First-principles data

Cl loss from SiCl4* to give SiCl3* and Cl* on the Si-terminated (112) facet of tetragonal-phase MoSi2 already carrying 12.1 O adatoms per nm², 1.24 nm² cell by harmonic transition-state theory on RPBE//rev-vdW-DF2 (remark: the surface itself rearranges; the layer rearranges into a lower form than its reference; the layer has a lower arrangement that the search missed; may include a further rebuilding of the surface) -> log10 of the backward rate constant in s⁻¹ (300 °C, per site at unit coverages) 1.2
the reaction Mo(NH2)(CO)2* → Mo(NH2)(CO)* + CO* on Mo/N-terminated β-Mo2N(001) by harmonic transition-state theory on rev-vdW-DF2 (remark: this method missed its lab check on barriers) -> log10 of the backward rate constant in s⁻¹ (300 °C, per site at unit coverages) 7.7